Computed values

GdScS3 in Pnma
functional: r2SCAN meta-GGA
ΘCW: -1.3 K